| Compound | System | Theory | Remark | Result |
|---|---|---|---|---|
| fivefold site of ScF3(100) | ligand transfer F* + Al(C2H5)3 → C2H5* + AlF(C2H5)2, which hands C2H5 to a top Sc atom (originally bonded to 5 F), 1.62 nm² surface cell | RPBE//r2SCAN+rVV10 | not checked against measurements; the product has a lower form | ΔEr from isolated reactants to desorbed products 1.42 eV; energy to desorb the gaseous product 0.56 eV |
| Si0.5Ge0.5(100)-(2×1) with the dangling bond of every dimer atom saturated by one Cl | Si atom (in SiH3; bonded to 3 H, and to Ge of the surface) of reacted Si2H6 (split into ClH3Si (with Cl from the slab, with no bond to the surface) and SiH3 (on Ge)), areal coverage of 0.82 per square nanometer | r2SCAN on r2SCAN+rVV10 geometries | one random arrangement of the alloy; other products may be lower | Q_Bader of Si (ground state) 2.21 e; final-state partial charge on Si from Bader analysis, including the charge of the core hole 1.11 e; increase in the adsorbate's Bader electron population with the core hole (an overestimate of the charge transfer) 0.85 |